r2SCAN, with faces that a learned potential relaxed and DFT didn't predicts that Sr3SiO5 (I4/mcm, no. 140) (face: (0 0 1)) has a formation energy of a 5 nm nanoparticle from MLIP-relaxed slabs (no DFT relaxation) of -3.080 eV per atom.
r2SCAN+U, with faces that a learned potential relaxed and DFT didn't gives Ni4GeO6 (Pmma, no. 51) a formation energy of a 5 nm nanoparticle from MLIP-relaxed slabs (no DFT relaxation) of -1.319 eV per atom.
r2SCAN+rVV10, with faces that a learned potential relaxed and DFT didn't gives K2MgSnSe4 (I-42m, no. 121) a formation energy of a 5 nm nanoparticle from MLIP-relaxed slabs (no DFT relaxation) of -1.088 eV per atom.
r2SCAN, with faces that a learned potential relaxed and DFT didn't gives Pb2IrO4 (Pbam, no. 55) a formation energy of a 5 nm nanoparticle from MLIP-relaxed slabs (no DFT relaxation) of -0.983 eV per atom.